vdW-DF-cx run on MgAg6 (space group I4/mmm), under uniaxial strain of +1% in the [100] direction finished: DOS within ~0.2 eV of EF = 0.281 states/eV per atom, E(ε) − E(0) = 0.067 meV/atom, uniaxial stress (+ tensile, − compressive) = 0.218 GPa
LAK run on HfTa (space group Cmmm) finished: DOS within ~0.2 eV of EF = 1.546 states/eV per atom, average Fermi velocity = 4.054 10⁵ m/s
DFT-PBE run on KYIn2As2 (space group Pmm2), at 3 gigapascals finished: DOS within ~0.2 eV of EF = 0.379 states/eV per atom
DFT-PBE run on HfSi2 (hafnium disilicide) (space group P6/mmm) finished: DOS within ~0.2 eV of EF = 0.522 states/eV per atom, average Fermi velocity = 7.586 10⁵ m/s
r2SCAN+rVV10 run on TiSb (titanium monoantimonide) (space group P6_3/mmc) finished: DOS within ~0.2 eV of EF = 0.668 states/eV per atom
LAK run on Ni3Fe (space group I4/mmm) finished: DOS within ~0.2 eV of EF = 0.745 states/eV per atom, average Fermi velocity = 3.104 10⁵ m/s, spin polarization P close to the Fermi level = -66.79 %, max. atomic spin moment ms = 3.138 μ_B [experimental value: Ni3Fe (phase not stated): ordered moment 2.91 μB (for Fe)]
RPBE run on RuNiCuAl (space group P4mm), under uniaxial strain of +1% in the [001] direction finished: DOS within ~0.2 eV of EF = 1.065 states/eV per atom, average Fermi velocity = 2.491 10⁵ m/s, E(ε) − E(0) = 0.358 meV/atom, uniaxial stress (+ tensile, − compressive) = 0.843 GPa
DFT-PBEsol run on WTiO4 (space group I-4m2), at 5 GPa finished: DOS within ~0.2 eV of EF = 0.278 states/eV per atom
TPSS run on B2 ruthenium aluminide (space group Pm-3m), under biaxial strain of +1.5% in the (111) plane finished: DOS within ~0.2 eV of EF = 0.804 states/eV per atom, average Fermi velocity = 5.463 10⁵ m/s
DFT-r2SCAN run on WReTe4 (space group P-6m2) finished: DOS within ~0.2 eV of EF = 0.301 states/eV per atom, spin polarization P close to the Fermi level = 78.06 %, max. atomic spin moment ms = 0.996 μ_B
DFT (LDA) run on Fe3Co2Ni (space group P4/mmm), under uniaxial strain of +2% in the [001] direction (remark: doubtful: the average over energy may be far from the value at the Fermi level itself, and can even change the other way) finished: DOS within ~0.2 eV of EF = 1.192 states/eV per atom, spin polarization P close to the Fermi level = -73.23 %
DFT-PBE run on HfZr2Ti2N5 (space group C2/m) finished: DOS within ~0.2 eV of EF = 0.401 states/eV per atom
PBE+D3(BJ) run on CdSn3O4 (space group Pmm2), at 4.5 gigapascals (remark: doubtful) finished: DOS within ~0.2 eV of EF = 0.115 states/eV per atom
DFT-PBEsol run on HfTaN2 (space group P4/nmm) finished: DOS within ~0.2 eV of EF = 0.357 states/eV per atom
WC run on Na4CuTl3 (space group P-4m2) finished: DOS within ~0.2 eV of EF = 0.394 states/eV per atom
rSCAN run on zinc-blende Sn0.5Ge0.5 (remark: doubtful) finished: DOS within ~0.2 eV of EF = 0.014 states/eV per atom
DFT (LDA) run on BiSc2InN4 (space group P4/mmm), -2% biaxial strain in the (001) plane finished: DOS within ~0.2 eV of EF = 0.128 states/eV per atom
DFT-PBE run on NbRu (space group R-3m) finished: DOS within ~0.2 eV of EF = 1.310 states/eV per atom, average Fermi velocity = 4.076 10⁵ m/s, total energy with respect to the CsCl structure type = 226.7 meV/atom
DFT-PBE run on PtPdSi2 (space group P21/m) finished: DOS within ~0.2 eV of EF = 0.236 states/eV per atom
DFT-PBEsol run on Hg2B (space group Pnnm), in the unit cell of Ag2B finished: DOS within ~0.2 eV of EF = 0.331 states/eV per atom
DFT (LDA) run on ordered Si0.5Ge0.2Sn0.3 (space group Cm), under biaxial strain of +3% in the (001) plane (remark: doubtful: the k-mesh, or the interpolation on it, may be too coarse) finished: DOS within ~0.2 eV of EF = 0.061 states/eV per atom
DFT (LDA) run on RuMo4 (space group I4/mmm), at 4.5 GPa finished: DOS within ~0.2 eV of EF = 0.874 states/eV per atom
LDA (VWN) run on fluorite-type copper dialuminide finished: DOS within ~0.2 eV of EF = 0.283 states/eV per atom, average Fermi velocity = 11.36 10⁵ m/s
revTPSS run on In4NP2As (space group Amm2), at 8 GPa finished: DOS within ~0.2 eV of EF = 0.105 states/eV per atom
PW91 run on bcc iron (space group Im-3m) finished: DOS within ~0.2 eV of EF = 0.967 states/eV per atom, average Fermi velocity = 3.998 10⁵ m/s, spin polarization P close to the Fermi level = 46.75 %, max. atomic spin moment ms = 2.202 μ_B [experimental value: ordered moment 2.18 μB (for Fe, spin moment, 3d plus 4s, neutron diffraction)]
DFT-PBEsol run on Mn2Co2N (space group P4/mmm), under biaxial strain of -1% in the (110) plane finished: DOS within ~0.2 eV of EF = 1.362 states/eV per atom, spin polarization P close to the Fermi level = 17.92 %, max. atomic spin moment ms = 1.663 μ_B, E(ε) − E(0) = 2.464 meV/atom, average in-plane stress (tensile positive) = -3.835 GPa
DFT (LDA) run on rutile tungsten dioxide (space group P4_2/mnm) finished: DOS within ~0.2 eV of EF = 0.296 states/eV per atom
PBE+SOC run on ordered Hf0.5Zr0.5WMo (space group Imm2), under biaxial strain of +0.75% in the (001) plane finished: DOS within ~0.2 eV of EF = 0.502 states/eV per atom
RPBE run on LuNi2B2C (lutetium nickel borocarbide) (space group I4/mmm) finished: DOS within ~0.2 eV of EF = 0.516 states/eV per atom
r2SCAN+rVV10 run on CuAlAsCl (space group R3m) (remark: doubtful) finished: DOS within ~0.2 eV of EF = 0.152 states/eV per atom, average Fermi velocity = 9.449 10⁵ m/s
PBE+D3(BJ) run on ZrTaSnS6 (space group P3m1), at 4 gigapascals finished: DOS within ~0.2 eV of EF = 0.260 states/eV per atom
DFT-PBEsol run on Pd3Ge2 (space group P-6m2), in the unit cell of Ni3Ge2 finished: DOS within ~0.2 eV of EF = 0.318 states/eV per atom